DFT results

monoclinic ordered Ge0.8Sn0.2 (C2/m, no. 12) by DFT-PBEsol -> atomic volume 25.1 Å³ per atom
BaSc3Al8 (P3m1) by HISS+SOC -> calculated band gap 0.00 eV